Simulation summary

1. θ-alumina [C2/m], magnesium–vacancy complex (Mg_Al–V_Al), charge -1, spin 3/2, on the Al site with 4 O at a mean 1.77 Å and the Al site with 6 O at a mean 1.93 Å, about Cs symmetry, nucleus: Mg with 6 O at 1.99 to 2.15 Å, part of the defect, 3.56 Å from the atom with the most spin: HSE06 (remark: the ground state is unsure; the isotropic part lacks core polarization) isotropic ²⁵Mg hyperfine coupling a 0.28 MHz, axial ²⁵Mg hyperfine coupling b (A∥ = a + 2b) -0.06 MHz
2. α-cristobalite SiO2(101) surface with 4.9 single silanol groups per nm², band of the O-H stretch of hydrogen-bonded OH bonded to Si (the higher in wavenumber of 2 such; one mode per cell) at the reacting site after the step O-H* + SiMe3(OMe) → O-SiMe2(OMe)* + CH4, 1.6 nm² supercell: PBEsol (remark: such values missed their lab check in r2SCAN+rVV10; the product may have lower forms) harmonic wavenumber 3406 cm-1
3. the aqueous oxidation of the Ge-Si bond of GeH(SiH3)(OH)-SiH3 (a cluster model of SiGe) by H2SO5, 3 further explicit waters, etchant at 1 mol/L, its parts already together, one-step oxidation: r2SCAN-D4/SMD//B3LYP-D4 (remark: this method missed its lab check; ωB97M-V's barriers for Ge and SiGe are far above those from measured etch rates) Gibbs energy barrier at 25 °C (largest rise from the reactants or any minimum reached first) 55.1 kJ/mol, log10 of the Eyring rate per bond in s⁻¹ (25 °C, 1 mol/L of preassociated etchant) 3.1
4. FeNi [P4/mmm], cleavage on the (001) plane, L10 structure, cut between atomic planes 1.77 Å apart, with Ni outermost on one side and Fe on the other: PBEsol density of broken bonds 65.6 per nm², longitudinal elastic stiffness along the plane's normal 341 GPa